Computed values

| Formula | Space group | Theory | Volume [Å³/atom] |
|---|---|---|---|
| F2O2SnTl2 | #139 | DFT (r2SCAN) | 17.5 |